formula	case	functional	remark	peak cross-section of the O K-edge absorption (1st of 4 peaks) [Mb]	peak cross-section of the O K-edge absorption (2nd of 4 peaks) [Mb]	peak cross-section of the O K-edge absorption (3rd of 4 peaks) [Mb]	peak cross-section of the O K-edge absorption (4th of 4 peaks) [Mb]
reduced-density amorphous InGaZnO4 (ρ = 5.24 g cm⁻³)	O atom (neighbours Ga at 1.85 Å (which has 4 O), Zn at 1.91 Å (3 O), Zn at 2.06 Å (4 O), Zn at 2.08 Å (3 O); 3.04 Å from the defect) at an O vacancy (charge 0; the missing O was bonded to 1 Ga and 3 Zn; nearest metals Ga at 1.6 Å, Zn at 1.7 Å, Zn at 2.5 Å, Zn at 2.6 Å and Zn at 3.7 Å), 1 eV broadening, energy scale calibrated to ZnO's measured peak	r2SCAN with a full core hole	not checked against measurements; a learned potential made the glass	0.75	1.31	1.02	0.46